DFT results

LAK predicts that Au1 Mg1 Pd1 [I4mm] has a heat of formation of -0.5 eV/atom.
DFT-r2SCAN gives GaAl3As3P [Pmm2] (remark: without LO-TO splitting) a top zone-centre optical mode of 433 1/cm.